Calculated properties

NbZr2HfO8 [R-3m] (at 2.5 GPa) was studied in GGA-PBEsol (remark: doubtful), where its density of states within about 0.4 eV of the Fermi energy equals 0.317 states/eV per atom.